DFT results

## CoPt3Cu2 [Pmm2], (110)-oriented surface, 8.7 Å film
DFT-r2SCAN results
surface energy per unit area: 1.58 J/m^2

## Fe2AlGe [P4/mmm], neutral Al_Ge, 32-atom cell, from the pure elements
PET-OMat-S (machine-learned potential) results
energy of formation: -0.69 eV

## Ti2Pd2In [P4/mbm], (100) surface, 11.0 Å film
SOGGA results
DOS within ~0.2 eV of EF: 1.217 states/eV per atom

## NbMoCr4 [F-43m]
DFT-PBEsol results
DOS within ~0.4 eV of EF: 1.290 states/eV per atom

## PtAu4Ag [Cmc21]
DFT-PBEsol results
atomic volume: 16.6 Å^3/atom

## UCuSb2 [P4/nmm], Pd_Cu, 1 in 8
rVV10 results
DOS within ~0.4 eV of EF: 1.244 states/eV per atom
degree of spin polarisation around EF: 74.61 %
total magnetic moment per cell: 18.42 μ_B
largest atomic spin magnetic moment: 2.135 μ_B

## Ni2AuCu [P4mm]
MACE-MPA-0 (machine-learned potential) results
B0: 159 GPa

## LaPd2SbP [P4/nmm], (100)-oriented surface, 4.5 Å film
r2SCAN+SOC results
DOS within ~0.2 eV of EF: 0.508 states/eV per atom

## orthorhombic calcium zirconium trioxide [Pnma], (001)-oriented surface, 11.1 Å film
MS1 results
conduction band minimum below the vacuum level: 1.52 eV

## gallium(III) antimonide [R-3m], neutral V_Ga, 28-atom cell, Ga-rich
PET-MAD-S 1.6 (machine-learned potential) results
energy of formation: 1.87 eV

## Ti5Al11 [Pmm2], Zn_Al (site 2 of 11), 9.09% Zn
DFT-PBEsol results
DOS within ~0.4 eV of EF: 0.761 states/eV per atom

## Mo5Pt4 [I4/mmm], (110)-oriented surface, 17.7 Å film
DFT-PBEsol results
vacuum work function: 4.64 eV